Cl migration by the interstitial mechanism in NbN (P-6m2) (at rest Cl takes a site of N and pushes that atom out, at the highest saddle for diffusion in three dimensions, Cl next to 1 N and 1 Nb, host N displaced off the lattice sites) was studied in r²SCAN, where its energy ħω of the lower of the two Cl modes transverse to the diffusion path (frozen lattice) equals 51 meV and its vibrational quantum of Cl for the higher of two modes orthogonal to the reaction coordinate (rigid host) equals 72 meV.